Task: estimate the r²SCAN with HSE06 band edges result for a P atom occupying an Al lattice site in InAl7N8 [Cm] (ordered alloy, 2a site coordinated by 4 N at an average distance of 1.91 Å, Δμ_P = -1.29 eV and Δμ_Al = -3.06 eV relative to the elemental phases) (remark: not checked against measurements).
Answer: E_form at the VBM (q = +2) -3.34 eV, E_form at the VBM (q = 0) 3.82 eV and E_form (E_F at midgap) 1.19 eV

Q: What does r²SCAN with HSE06 band edges give for a Ta interstitial defect in beta-silicon nitride (dopant-favourable growth limit, μ_Ta − μ_Ta(elemental) = -0.8 eV) (remark: a lower state may be missing; an unsure finite-size correction; not checked against measurements)?
A: The E_form at the VBM (q = +4) is 0.15 eV and the E_form at the VBM (q = +3) is 0.17 eV.

Q: What does r²SCAN with HSE06 band edges give for a P atom occupying an O lattice site in cubic perovskite strontium titanate (optimal growth conditions for doping, P at -0.27 eV and O at -4.2 eV on a chemical-potential scale where the pure elements are 0) (remark: an unsure finite-size correction; not checked against measurements)?
A: The E_form at the VBM (q = +5) is -9.18 eV.

Q: What does r²SCAN+rVV10 with HSE06 band edges give for a Cu atom occupying an As lattice site in alpha-arsenic triselenide (Wyckoff 4e, CN = 3 (Se), ⟨d⟩ = 2.43 Å, best-case growth for incorporation, μ − μ(element) = -0.31 eV for Cu and -0.24 eV for As) (remark: the defect may not keep this charge in a larger cell; an unsure finite-size correction; not checked against measurements)?
A: The E_form at the VBM (q = -4) is 8.37 eV.

Task: estimate the r²SCAN+rVV10 with HSE06 band edges result for Cu on W's site in 2H-WS2 [P63/mmc] (in the growth that favours it most, with chemical potentials relative to the elements of -0.49 eV for Cu and -2.59 eV for W) (remark: an unsure finite-size correction; not checked against measurements).
Answer: E_form at the VBM (q = -4) 9.25 eV

Q: What does r²SCAN+rVV10 with HSE06 band edges give for a Ce atom occupying a Mo lattice site in 2H-molybdenum disulfide [P63/mmc] (optimal growth conditions for doping, Ce at -6.04 eV and Mo at -2.77 eV on a chemical-potential scale where the pure elements are 0) (remark: not converged with the cell's size; a lower state may be missing; not checked against measurements)?
A: The E_form at the VBM (q = 0) is 4.19 eV.

Q: What does r²SCAN with HSE06 band edges give for a Ni interstitial defect in zinc-blende boron phosphide [F-43m] (dopant-favourable growth limit, μ_Ni − μ_Ni(elemental) = -0.43 eV) (remark: a lower state may be missing; not checked against measurements)?
A: The E_form at the VBM (q = 0) is 3.23 eV and the E_form (E_F at midgap) is 3.23 eV.

Q: What does r²SCAN with HSE06 band edges + a polaron self-interaction correction give for a K atom occupying an In lattice site in bixbyite indium oxide [Ia-3] (substitutional 8a site bonded to 6 O, mean bond length at the site 2.18 Å, chemical-potential limit that minimises the formation energy, μ_K − μ_K(elemental) = -2.09 eV, μ_In − μ_In(elemental) = -2.98 eV) (remark: not checked against measurements)?
A: The E_form at the VBM (q = -1) is 5.82 eV and the E_form (E_F at midgap) is 4.52 eV.

Q: What does r²SCAN with HSE06 band edges give for a Cr atom occupying an Al lattice site in AlAs (aluminum arsenide) (optimal growth conditions for doping, Cr at -0.02 eV and Al at -0.48 eV on a chemical-potential scale where the pure elements are 0) (remark: not checked against measurements)?
A: The E_form at the VBM (q = +1) is 0.89 eV, the E_form at the VBM (q = 0) is 1.44 eV, the E_form at the VBM (q = -1) is 2.76 eV, the E_form at the VBM (q = -2) is 4.90 eV and the E_form (E_F at midgap) is 1.44 eV.

Task: estimate the r²SCAN with HSE06 band edges result for a Bi atom occupying a Ga lattice site in α-gallium oxide (optimal growth conditions for doping, Bi at -1.81 eV and Ga at -3.53 eV on a chemical-potential scale where the pure elements are 0) (remark: not checked against measurements).
Answer: E_form at the VBM (q = +2) -2.16 eV, E_form at the VBM (q = +1) 0.08 eV, E_form at the VBM (q = 0) 2.54 eV and E_form (E_F at midgap) 2.40 eV

Q: What does r²SCAN+rVV10 with HSE06 band edges give for Br on Se's site in γ-InSe [R3m] (on the 3a site with 3 In neighbours at a mean 2.65 Å, in the growth that favours it most, with chemical potentials relative to the elements of -1.27 eV for Br and -1.1 eV for Se) (remark: not checked against measurements)?
A: The E_form at the VBM (q = +1) is -0.01 eV, the E_form at the VBM (q = -1) is 2.48 eV and the E_form (E_F at midgap) is 0.56 eV.

Q: What does r²SCAN+rVV10 with HSE06 band edges give for a Co atom occupying an Al lattice site in In3AlAs4 [P-43m] (chemically ordered alloy, growth conditions giving the lowest formation energy, Δμ(Co) = -0.22 eV, Δμ(Al) = -0.85 eV with respect to elemental Co and Al) (remark: not converged with the cell's size; not checked against measurements)?
A: The E_form at the VBM (q = 0) is 1.82 eV.

Task: estimate the r²SCAN+rVV10 with HSE06 band edges + a hydrogenic model with r²SCAN's band mass result for a Ge atom occupying an In lattice site in InP (indium phosphide) (optimal growth conditions for doping, Ge at -0.04 eV and In at -0.71 eV on a chemical-potential scale where the pure elements are 0) (remark: not checked against measurements).
Answer: E_form at the VBM (q = 0) 0.85 eV

Task: estimate the r²SCAN with HSE06 band edges result for a Ge atom occupying a Ti lattice site in rhombohedral barium titanate [R3m] (optimal growth conditions for doping, Ge at 0 eV and Ti at -4.55 eV on a chemical-potential scale where the pure elements are 0) (remark: not checked against measurements).
Answer: E_form at the VBM (q = +2) 0.07 eV, E_form at the VBM (q = 0) 0.80 eV and E_form (E_F at midgap) 0.80 eV

Task: estimate the HSE06 hybrid DFT result for a La atom occupying a Mo lattice site in 2H-molybdenum diselenide (chemical potentials referenced to the elemental phases) (remark: not converged with the cell's size; a hybrid suits this metal reservoir poorly; not checked against measurements).
Answer: E_form at the VBM (q = 0) 1.33 eV

Q: What does r²SCAN with HSE06 band edges give for Zn on Sn's site in rutile SnO2 [P42/mnm] (in the growth that favours it most, with chemical potentials relative to the elements of -2.18 eV for Zn and -3.41 eV for Sn) (remark: not checked against measurements)?
A: The E_form at the VBM (q = +1) is 3.77 eV and the E_form at the VBM (q = -2) is 6.88 eV.

Q: What does r²SCAN with HSE06 band edges give for a K interstitial defect in 4H-silicon carbide (dopant-favourable growth limit, μ_K − μ_K(elemental) = 0 eV) (remark: a lower state may be missing; not checked against measurements)?
A: The E_form at the VBM (q = +1) is 10.60 eV and the E_form (E_F at midgap) is 12.17 eV.

Task: estimate the r²SCAN with HSE06 band edges result for an In atom occupying a Zn lattice site in ZnO (zinc oxide) (optimal growth conditions for doping, In at -0.02 eV and Zn at -0.21 eV on a chemical-potential scale where the pure elements are 0) (remark: not checked against measurements).
Answer: E_form at the VBM (q = +1) -2.00 eV and E_form (E_F at midgap) -0.73 eV

Q: What does r²SCAN with HSE06 band edges give for interstitial Zn in alpha-AlF3 [R-3c] (in the growth that favours it most, with chemical potentials relative to the elements of 0 eV for Zn) (remark: a lower state may be missing; not checked against measurements)?
A: The E_form at the VBM (q = +1) is -2.29 eV and the E_form at the VBM (q = 0) is 5.00 eV.

Task: estimate the r²SCAN+rVV10 with HSE06 band edges result for an Y atom occupying an As lattice site in alpha-arsenic telluride (4i Wyckoff site, 3 Te neighbours, mean distance 2.67 Å, most favourable growth conditions, Δμ_Y = -4.33 eV and Δμ_As = 0 eV relative to the elemental phases) (remark: a lower state may be missing; the defect may not keep this charge in a larger cell; not checked against measurements).
Answer: E_form at the VBM (q = -1) 1.78 eV

Task: estimate the r²SCAN with HSE06 band edges result for an Ag atom occupying a Si lattice site in zinc-blende GeSi [F-43m] (optimal growth conditions for doping, Ag at 0 eV and Si at 0 eV on a chemical-potential scale where the pure elements are 0) (remark: not checked against measurements).
Answer: E_form at the VBM (q = 0) 2.32 eV, E_form at the VBM (q = -1) 2.98 eV, E_form at the VBM (q = -2) 4.00 eV and E_form (E_F at midgap) 2.32 eV

Q: What does r²SCAN with HSE06 band edges give for a Zr atom occupying a Nb lattice site in ferroelectric lithium niobate [R3c] (optimal growth conditions for doping, Zr at -9.04 eV and Nb at -7.72 eV on a chemical-potential scale where the pure elements are 0) (remark: not checked against measurements)?
A: The E_form at the VBM (q = +3) is -1.11 eV, the E_form at the VBM (q = +2) is 0.06 eV, the E_form at the VBM (q = +1) is 1.29 eV, the E_form at the VBM (q = -1) is 3.26 eV and the E_form (E_F at midgap) is 0.74 eV.

Task: estimate the HSE06 hybrid DFT result for a B atom occupying an O lattice site in cubic yttrium oxide [Ia-3] (chemical potentials referenced to the elemental phases) (remark: not checked against measurements).
Answer: E_form at the VBM (q = -1) 13.56 eV and E_form at the VBM (q = -3) 24.30 eV

Q: What does r²SCAN with HSE06 band edges give for an Al interstitial defect in Si2CN4 (silicon carbodiimide nitride) [Aea2] (μ_Al = -3.26 eV referenced to elemental Al) (remark: a lower state may be missing; the host itself is unstable; the chemical potentials are unsure; an unsure finite-size correction; not checked against measurements)?
A: The E_form at the VBM (q = +3) is -1.10 eV, the E_form at the VBM (q = +2) is 0.84 eV, the E_form at the VBM (q = -3) is 18.06 eV and the E_form at the VBM (q = -4) is 23.70 eV.